DFT results

compound	symmetry	theory	remark	highest Γ-point phonon frequency [1/cm]
Sn2SSe3	C2	GGA-PBEsol	without LO-TO splitting	321